Compound  Symmetry  Case  Method  Remark  Result
gas-phase reaction Hf(CH3O)(MeCp)2(CH3) + Si(NH2)4 → Hf(NHSi(NH2)3)(CH3O)(MeCp)2 + CH4  -  second reactant: a molecular model of an amino group; surface modeled: silicon nitride  r²SCAN-D4//ωB97X-D3(BJ)  not checked against measurements  activation enthalpy ΔH‡ at 298 K for the singlet pathway from isolated reactants 67.0 kJ/mol
amorphous InGaZnO$_{4}$  -  H on metal at an O vacancy holding two H (charge +2)  HSE06 on r²SCAN geometries  such values missed their lab check, which had only other elements; a learned potential made the glass; some sites aren't minima in HSE06; some sites include a lasting rearrangement of the glass  mean magnitude of the ²H quadrupolar coupling constant C_Q over 15 sites 0.055 MHz; lower end of the range of ²H C_Q magnitudes at 15 sites 0.026 MHz; ²H C_Q magnitude (max. of 15 sites) 0.077 MHz; 1σ scatter of absolute ²H C_Q values over 15 sites 0.012 MHz; size of the quadrupole coupling C_Q of ²H (mean over the 4 sites where it's bonded to 2 In) 0.048 MHz; size of the quadrupole coupling C_Q of ²H (mean over the 4 sites where it's bonded to 1 In and 1 Ga) 0.058 MHz
butanal adsorbed on Ru(0001), with a full layer of H in fcc hollows  -  non-dissociative adsorption, θ = 0.99 nm⁻²  vdW-DF2  not checked against measurements; at best metastable, as a reacted form is lower in r2SCAN+rVV10  E$_{slab}$+ads − E$_{slab}$ − E$_{ads}$,free -0.41 eV
diamond cubic Si  Fd-3m  interstitial C next to interstitial F, charge -1, Cs symmetry, local vibrational mode: the 3rd highest of 3 found about its light atoms, mainly a stretch of Si-F  r²SCAN  further local modes may be missing  harmonic frequency ω 702 1/cm; harmonic frequency calculated in the 64-atom host supercell with one k-point 701 1/cm; wavenumber ν̃ in the harmonic approximation (Si-30 replacing one Si-28 atom 1.66 Å away from the defect's F) 693 1/cm
gas-phase DEA channel CF$_{3}$CH$_{2}$ + e⁻ → CF$_{3}$⁻ + CH$_{2}$  -  parent molecule: 2,2,2-trifluoroethyl radical  B2GP-PLYP-D3(BJ)//ωB97X-D3(BJ)  not checked against measurements  minimum energy thermochemically required for the reaction at 0 K 2.86 eV
InSb-I  -  arsenic at an interstitial site  r²SCAN+rVV10 with HSE06 band edges + a hydrogenic model with r²SCAN's band mass  an unsure finite-size correction; a lower state may be missing; spin-orbit coupling matters here, and is left out; this method missed its lab check  (+/0) level relative to the valence band maximum 0.36 eV; (+/0) level's depth below the conduction band minimum 0.00 eV
H in the Σ5 (001) twist grain boundary of FCC Cu  -  0.64 nm² per solute atom  r²SCAN  this method missed its lab check  segregation energy at the most stable site, relative to an interstitial site in bulk Cu (negative = favorable segregation) -0.13 eV
electron-attachment-induced cleavage of vapor-phase HfCl$_{3}$(O$_{2}$CH) into neutral HfCl$_{2}$(O$_{2}$CH) and the atomic chlorine anion  -  -  ωB97M-V//ωB97X-D3(BJ)  not checked against measurements  minimum energy thermochemically required for the reaction at 0 K 1.59 eV
bare (110) face of tungsten  -  reaction [C2H5S]* + HfCl4 → Cl* + [C2H5S]HfCl3* at a full inhibitor layer of ethanethiol (bound by EtSH → C2H5S* + ½ H2; 6.1 per nm²), less one molecule per cell,, 1.48 nm² surface unit cell  rev-vdW-DF2//r²SCAN+rVV10  not checked against measurements  final-state energy with products adsorbed, relative to reactants at infinite separation -1.08 eV
bare monoclinic HfO2(001)  -  surface O atom (bonded to Hf, and to O of the adsorbate; 0.7 Å above the adsorbate-free surface's top heavy atom) beside reacted O3 (split into O2 (on Hf) and O (on Hf and O)), coverage 0.95 per nm²  HSE06 ΔSCF on r²SCAN+rVV10 geometries  its lab check passed, but had no case like this; the surface is metastable, as it has a lower form; other products may be lower; less sure, as electrons probably drifted into a level that the hole pulls down  O 1s BE (vs. E$_{vac}$ of the adsorbate-free surface, one-point calibration to experiment) 538.53 eV; XPS chemical shift of O 1s from the substrate component 2.49 eV
a-InZnO (In:Zn = 1:1)  -  O atom (neighbours In at 1.97 Å (which has 5 O), In at 2.08 Å (6 O), In at 2.12 Å (6 O); 3.8 Å from the defect) at an O vacancy (charge +2; the missing O was bonded to 3 In and 1 Zn; nearest metals In at 2.1 Å, Zn at 2.5 Å, In at 2.6 Å, In at 2.6 Å and In at 3.5 Å)  LAK on r²SCAN geometries  such values missed their lab check; a learned potential made the glass; includes a lasting rearrangement of the glass  ¹⁷O quadrupole coupling C_Q (eQV_zz/h) 6.02 MHz; η$_{Q}$ 0.41
a-GaZnO (Ga:Zn = 1:1)  -  Ga atom (neighbours O at 1.80, 1.84 and 1.86 Å; nearest metal Zn at 2.84 Å; 2.02 Å from the defect) with the most spin in its sphere at an O vacancy (charge +1; the missing O was bonded to 2 Ga and 2 Zn; nearest metals Zn at 1.9 Å, Ga at 2.0 Å, Ga at 2.5 Å, Zn at 2.6 Å and Zn at 3.1 Å)  HSE06 on r²SCAN geometries  a learned potential made the glass; this form is never the stable one in HSE06  s-orbital spin population in the atom's PAW sphere 0.046 electrons; n$_{p}$↑ − n$_{p}$↓ within the atomic PAW sphere 0.073 electrons; d component of the site-projected spin magnetisation (PAW sphere) 0.017 electrons
a-In–Ga–Zn–O with cation ratio In:Ga:Zn = 1:1:2  -  O atom (bonded to 1 In, 1 Ga and 2 Zn; 2.96 Å from the defect) at an O vacancy holding one H (charge +1; as H on metal; the missing O was bonded to 1 Ga and 2 Zn; nearest metals Zn at 1.7 Å, Zn at 1.8 Å, Ga at 2.6 Å, Zn at 3.1 Å and Ga at 3.2 Å)  HSE06 on r²SCAN geometries  such values missed their lab check; a learned potential made the glass  ¹⁷O quadrupole coupling C_Q (eQV_zz/h) 3.15 MHz
4H-SiC  -  complex of carbon-site fluorine and fluorine at an interstitial site, 4H polytype, charge +1, spin 1/2, on the quasi-cubic site of C, about C1 symmetry, nucleus: F with 2 Si at 1.76 to 1.82 Å, part of the defect, 1.82 Å from the atom with the most spin  HSE06  probably depends on the cell's size  site spin magnetisation (Voronoi-cell integration) 0.032 electrons; s-orbital spin population in the atom's PAW sphere 0.008 electrons; N$_{p}$↑ − N$_{p}$↓ in the atom's PAW sphere -0.001 electrons
gaseous Hf(OMe)4(NHMe2)⁺  -  doublet, in loosely held pieces, cation of: (dimethylamine)tetramethoxohafnium  ωB97X-D3(BJ)  DFT may falsely share the charge between the ion's pieces  charge on the Hf atom from Hirshfeld population analysis (HPA) 0.90 e; integrated spin density on the Hf atom (Hirshfeld partitioning) 0.00
Ni(CH$_{2}$CHCH$_{2}$)(CH$_{2}$CCH$_{2}$)* on Si-terminated NiSi$_{2}$(111)  -  -  optB88-vdW//rev-vdW-DF2  the same calculation in rev-vdW-DF2 missed its lab check  formation energy w.r.t. Ni(s) + CH$_{4}$(g) + H$_{2}$(g) 4.81 eV